Simulation summary

CaZnAsCl (space group R-3m), 2D form, 1-layer slab
functional: optB86b-vdW
ionization energy: 5.0 eV

Ba<sub>3</sub>NiO<sub>4</sub> (space group R-3c), Co at the Ni position, 1/4 substitution
functional: hybrid DFT (HSE06)
calculated occupied-unoccupied gap: 2.764 eV
total spin magnetic moment of the cell: 9 Bohr magnetons
largest atomic spin magnetic moment: 2.508 Bohr magnetons

Y<sub>2</sub>ScIn<sub>2</sub> (space group P4/mbm)
functional: DFT (PBEsol)
average DOS within approximately ±0.2 eV of the Fermi level: 0.966 states/eV per atom
shear modulus (VRH average): 42.97 GPa
aggregate Young's modulus Y (VRH): 105.7 GPa
elastic stiffness coefficient c<sub>11</sub>: 115.9 GPa
elastic stiffness coefficient c<sub>12</sub>: 37.02 GPa
elastic stiffness coefficient c<sub>13</sub>: 47.81 GPa

Rh<sub>7</sub>Pd (space group Fm-3m), Ag at the Pd position, 1/4 substitution
functional: MS-B86bl
remark: doubtful: it includes the strain energy of another functional's geometry
substitution energy: 0.9 eV

Rb<sub>2</sub>PdH<sub>2</sub>(0 0 1) (space group I4/mmm), d<sub>slab</sub> = 19.0 Å
functional: AM05
electron affinity χ: 0.4 eV

SrCa<sub>2</sub>Au (space group P4mm)
functional: DFT (r2SCAN)
E<sub>f</sub>: -0.4 eV/atom

SrTa<sub>2</sub>V<sub>2</sub>O<sub>11</sub> (space group Cm), Zr at the vanadium position (site 2 of 2), 1/4 substitution
functional: hybrid DFT (HSE06)
substitution energy: 0.6 eV

ordered GeS<sub>0.5</sub>Se<sub>0.5</sub> (space group Cm), neutral missing Se atom (site 2 of 4), 48-atom supercell
functional: DFT (r2SCAN)
remark: doubtful: it relaxed to a cell whose proportions differ from the given one's by over 8%
calculated occupied-unoccupied gap: 0.000 eV

ω-tungsten diboride
functional: HISS
average DOS within approximately ±0.4 eV of the Fermi level: 0.213 states/eV per atom

GeBi<sub>2</sub>Te<sub>4</sub> (space group R-3m), P at the Bi position, 1/8 substitution
functional: mBEEF
remark: doubtful: it includes the strain energy of another functional's geometry
substitution energy: 1.2 eV

Sr<sub>2</sub>In<sub>3</sub>Bi<sub>2</sub>(1 0 0) (space group C2/m), d<sub>slab</sub> = 16.8 Å
functional: DFT (r2SCAN)
electron work function: 3.5 eV

Fe<sub>4</sub>Co<sub>4</sub>Ni<sub>5</sub> (space group I4/m), neutral missing Ni atom (next to 4 Fe and 8 Ni), 26-atom supercell
functional: DFT (r2SCAN)
average DOS within approximately ±0.4 eV of the Fermi level: 0.696 states/eV per atom
spin polarisation near the Fermi level: -62.19 %
total spin magnetic moment of the cell: 44.26 Bohr magnetons
largest atomic spin magnetic moment: 3.112 Bohr magnetons

La<sub>5</sub>ScZn<sub>4</sub>, (110) slab, with a thickness of about 8 Å
functional: DFT (r2SCAN)
average DOS within approximately ±0.2 eV of the Fermi level: 1.049 states/eV per atom

Ti<sub>5</sub>NbCo<sub>6</sub> (space group C2/m), Fe at the Co position (next to 5 Co, 2 Nb and 6 Ti), 1/12 substitution
functional: hybrid DFT (HSE06)
substitution energy: 0.9 eV

orthorhombic Pb3SSeTe (space group Imm2), In_Pb (site 3 of 3), 16.7% In doping
functional: hybrid DFT (HSE06)
calculated occupied-unoccupied gap: 0.000 eV

zinc molybdenum oxide, 2D form
functional: DFT (PBEsol)
ionization energy: 7.6 eV